Calculated properties

Formula; Space group; Method; Result
YMnSi; Pnma; r²SCAN; "mass density 4.95 g/cc; energy above the convex hull of competing phases 16 meV atom⁻¹; energy of cohesion 4.67 eV atom⁻¹; electronic DOS g(EF) 0.80 per eV per atom"
Li2BaSiS4; No. 121; r²SCAN; "mass density 2.90 g/cc; energy above the convex hull of competing phases -9 meV atom⁻¹; energy of cohesion 4.31 eV atom⁻¹"